1. Al(Me-amd)(CH<sub>3</sub>)<sub>2</sub>(a) → Al(CH<sub>3</sub>)<sub>2</sub>(a) + Me-amd(a) over RuAl(110) with Al/Ru termination, Me-amd: N,N'-dimethylacetamidinate: harmonic transition-state theory on rev-vdW-DF2 (remark: this method missed its lab check on barriers; further bonds break past the saddle) log10 of the forward rate constant in s⁻¹ (200 °C) 11.9, log10 of the forward rate constant in s⁻¹ (300 °C) 12.1, log10 of the forward rate constant in s⁻¹ (400 °C) 12.2, log10 of the backward rate constant in s⁻¹ (300 °C, per site at unit coverages) 8.8, log10 of the reaction probability per collision from the gas (300 °C) 0.0
2. iodine transfer to the surface (SiH<sub>2</sub>I<sub>2</sub>* → SiH<sub>2</sub>I* + I*) on Si-terminated NbSi<sub>2</sub>(10-12) with an initial Si adatom density of 13.7 nm⁻², surface cell area 1.53 nm²: harmonic transition-state theory on r²SCAN+rVV10//rev-vdW-DF2 (remark: the same calculation in rev-vdW-DF2 missed its lab check on clean surfaces' barriers; the layer has a lower arrangement that the search missed) log10 of the forward rate constant in s⁻¹ (200 °C) 9.7, log10 of the forward rate constant in s⁻¹ (300 °C) 10.2, log10 of the forward rate constant in s⁻¹ (400 °C) 10.5, log10 of the reaction probability per collision from the gas (300 °C) -1.5
3. the reaction Ir(hfac)(CO)2* + O* → Ir(CF3C(O)CC(CF3)O)(CO)2* + OH* on Ir(100), hfac: hexafluoroacetylacetonate: harmonic transition-state theory on optB88-vdW//rev-vdW-DF2 (remark: the same calculation in rev-vdW-DF2 missed its lab check on barriers) log10 of the forward rate constant in s⁻¹ (200 °C, per site at unit coverages) 2.4, log10 of the forward rate constant in s⁻¹ (300 °C, per site at unit coverages) 4.2, log10 of the forward rate constant in s⁻¹ (400 °C, per site at unit coverages) 5.6, log10 of the backward rate constant in s⁻¹ (300 °C, per site at unit coverages) 1.2
4. conversion of the ring species cyclo[C(O)CCH<sub>2</sub>CHCHCCHCH]* to cyclo[C(O)CCHCHCHCCHCH]* with release of H* onto Rh(100): harmonic transition-state theory on rev-vdW-DF2 (remark: this method missed its lab check on barriers) log10 of the forward rate constant in s⁻¹ (200 °C) 6.6, log10 of the forward rate constant in s⁻¹ (300 °C) 7.8, log10 of the forward rate constant in s⁻¹ (400 °C) 8.7, log10 of the backward rate constant in s⁻¹ (300 °C, per site at unit coverages) 5.5
5. reaction Ru(Me-amd)2(CO)2* + H* → Ru(Me-amd)(CO)2* + HMe-amd* on Ru(10-15) precovered with 11.8 H per nm², 1.69 nm² cell, HMe-amd: N,N'-dimethylacetamidine, Me-amd: N,N'-dimethylacetamidinate: harmonic transition-state theory on RPBE//rev-vdW-DF2 (remark: an adsorbed state may be short-lived; the barrier may be far too high, as the path may not begin at the reactant's lowest pose; the barrier may be too low, as DFT didn't follow the whole path; DFT didn't follow the whole path; may be too fast, as any rise to the separated fragments isn't counted) log10 of the forward rate constant in s⁻¹ (200 °C, per site at unit coverages) -8.7, log10 of the forward rate constant in s⁻¹ (300 °C, per site at unit coverages) -5.0, log10 of the forward rate constant in s⁻¹ (400 °C, per site at unit coverages) -2.3
6. the reaction cyclo[C(CH2O)CHCHCHCH]* → cyclo[C(CHO)CHCHCHCH]* + H* on Pt(111): harmonic transition-state theory on RPBE//rev-vdW-DF2 log10 of the forward rate constant in s⁻¹ (200 °C) 10.0, log10 of the forward rate constant in s⁻¹ (300 °C) 10.5, log10 of the forward rate constant in s⁻¹ (400 °C) 10.9, log10 of the backward rate constant in s⁻¹ (300 °C, per site at unit coverages) 5.9
7. HF* to F* + H* step over Al-terminated D023 ZrAl<sub>3</sub>(110): harmonic transition-state theory on r²SCAN+rVV10//rev-vdW-DF2 (remark: the same calculation in rev-vdW-DF2 missed its lab check on barriers) log10 of the forward rate constant in s⁻¹ (200 °C) 12.4, log10 of the forward rate constant in s⁻¹ (300 °C) 12.3, log10 of the forward rate constant in s⁻¹ (400 °C) 12.3, log10 of the backward rate constant in s⁻¹ (300 °C, per site at unit coverages) -4.8, log10 of the reaction probability per collision from the gas (300 °C) -0.1
8. SiH(CH<sub>3</sub>)<sub>3</sub>* → SiH(CH<sub>3</sub>)<sub>2</sub>* + CH<sub>3</sub>* on Mo(110) precovered with 10.7 Si atoms/nm², surface cell area 1.12 nm²: harmonic transition-state theory on rev-vdW-DF2 (remark: this method missed its lab check on clean surfaces' barriers; may be too fast, as any rise to the separated fragments isn't counted) log10 of the forward rate constant in s⁻¹ (200 °C) -0.9, log10 of the forward rate constant in s⁻¹ (300 °C) 1.3, log10 of the forward rate constant in s⁻¹ (400 °C) 2.9, log10 of the reaction probability per collision from the gas (300 °C) -10.6
9. surface reaction Ni(tmeda)Cl<sub>2</sub>(a) + Al(C<sub>2</sub>H<sub>5</sub>)<sub>3</sub>(a) → Ni(tmeda)Cl(a) + Al(C<sub>2</sub>H<sub>5</sub>)<sub>3</sub>Cl(a) on a slab of Al-terminated NiAl(100), tmeda: tetramethylethylenediamine: harmonic transition-state theory on r²SCAN+rVV10//rev-vdW-DF2 (remark: the same calculation in rev-vdW-DF2 missed its lab check on barriers; the barrier may be far too high, as the path may not begin at the reactant's lowest pose) log10 of the forward rate constant in s⁻¹ (200 °C, per site at unit coverages) 3.3, log10 of the forward rate constant in s⁻¹ (300 °C, per site at unit coverages) 5.0, log10 of the forward rate constant in s⁻¹ (400 °C, per site at unit coverages) 6.2, log10 of the backward rate constant in s⁻¹ (300 °C, per site at unit coverages) 4.0
10. reaction Al(iPr-amd)I* → AlI* + iPr-amd* on Al/Cu-terminated η2-CuAl(001) (axes b < c < a), iPr-amd: N,N'-diisopropylacetamidinate: harmonic transition-state theory on RPBE//rev-vdW-DF2 log10 of the forward rate constant in s⁻¹ (200 °C) 4.9, log10 of the forward rate constant in s⁻¹ (300 °C) 6.6, log10 of the forward rate constant in s⁻¹ (400 °C) 7.8, log10 of the backward rate constant in s⁻¹ (300 °C, per site at unit coverages) 2.3
11. the reaction Al(CH3)2Cl* → Al(CH3)2* + Cl* on Al/Sc-terminated Al3Sc(111) precovered with 4.3 N(CH3)2 per nm², 1.16 nm² cell: harmonic transition-state theory on rev-vdW-DF2 (remark: this method missed its lab check on clean surfaces' barriers; the surface itself rearranges; the layer rearranges into a higher form than its reference, and a lower one may exist; an adsorbed state may be short-lived; the barrier may be far too high, as the path may not begin at the reactant's lowest pose; a lower path, on which other bonds change too, may exist; may be too fast, as any rise to the separated fragments isn't counted) log10 of the forward rate constant in s⁻¹ (200 °C) -1.7, log10 of the forward rate constant in s⁻¹ (300 °C) 0.7, log10 of the forward rate constant in s⁻¹ (400 °C) 2.4
12. reaction Ti(CH3)(Cp)* → Ti(CH3)* + (Cp)* on Si/Ti-terminated C54-TiSi2(131) (axes a < b < c): harmonic transition-state theory on r²SCAN+rVV10//rev-vdW-DF2 (remark: the same calculation in rev-vdW-DF2 missed its lab check on barriers; the saddle has no imaginary mode on a rigid slab; the surface itself rearranges; the barrier may be too low, as DFT didn't follow the whole path; a much lower path may exist; DFT didn't follow the whole path) log10 of the forward rate constant in s⁻¹ (200 °C) -6.8, log10 of the forward rate constant in s⁻¹ (300 °C) -3.4, log10 of the forward rate constant in s⁻¹ (400 °C) -1.0, log10 of the backward rate constant in s⁻¹ (300 °C, per site at unit coverages) 4.7